With GGA-PBEsol, we obtain for Co substituting for Ru in marcasite-type RuAs2 [Pnnm] (1 in 8) a substitution energy of 0.4 eV.
Calculations on Sb substituting for Se (next to 2 Sn and 1 Zr) in ZrSnSe4 [P2/m] (1 in 16) with r²SCAN (remark: doubtful: it includes the strain energy of another functional's geometry) yield a substitution energy of 1.6 eV.
Calculations on a Pb dopant on a Ga site ($\mathrm{Pb_{Ga}}$) (site 4 of 4) in a sheet of Ga$_{4}$SSe$_{3}$ (1 in every 16 substituted) with SCAN (remark: doubtful: it includes the strain energy of another functional's geometry) yield a substitution energy of 1.9 eV.
With GGA-PBE, we obtain for an In dopant on a Ga site ($\mathrm{In_{Ga}}$) in Al$_{4}$GaN$_{5}$ [R3m] (1 in every 4 substituted) (remark: doubtful: it includes the strain energy of another functional's geometry) a substitution energy of 2.0 eV.
With DFT-LDA, we obtain for N substituting for O (next to 2 Ge and 1 Si) in GeSiO4 [Cmmm] (1 in 16) (remark: doubtful: it includes the strain energy of another functional's geometry) a substitution energy of 4.1 eV.
Calculations on an Al dopant on a Zn site ($\mathrm{Al_{Zn}}$) in wurtzite SZn [P6$_{3}$mc] (1 in every 18 substituted) with r²SCAN yield a substitution energy of 1.4 eV.
With r²SCAN+rVV10, we obtain for a Ge dopant on a Sn site ($\mathrm{Ge_{Sn}}$) in Fe$_{3}$Sn [P6$_{3}$/mmc] (1 in every 6 substituted) (remark: doubtful: it includes the strain energy of another functional's geometry) a substitution energy of -0.1 eV.
Calculations on an As dopant on a S site ($\mathrm{As_{S}}$) (site 1 of 3) in Cd$_{2}$SSe [P1] (1 in every 6 substituted) with GGA-PBEsol yield a substitution energy of 2.2 eV.
With r²SCAN, we obtain for an As dopant on a Se site ($\mathrm{As_{Se}}$) (site 3 of 3) in SSe$_{3}$Ta$_{2}$ [P3m1] (1 in every 12 substituted) (remark: doubtful: it includes the strain energy of another functional's geometry) a substitution energy of 1.7 eV.
Calculations on Sb substituting for Mg in KMgScN2 [P-4m2] (1 in 8) with DFT-LDA (remark: doubtful: it includes the strain energy of another functional's geometry) yield a substitution energy of 3.6 eV.
Calculations on a Si dopant on an As site ($\mathrm{Si_{As}}$) (site 1 of 3) in AsGa$_{2}$P [Pm] (1 in every 6 substituted) with DFT-LDA (remark: doubtful: it includes the strain energy of another functional's geometry) yield a substitution energy of 1.4 eV.
With WC, we obtain for a Mn dopant on a Hf site ($\mathrm{Mn_{Hf}}$) in C$_{3}$HfTa$_{2}$ [I4/mmm] (1 in every 5 substituted) (remark: doubtful: it includes the strain energy of another functional's geometry) a substitution energy of 3.4 eV.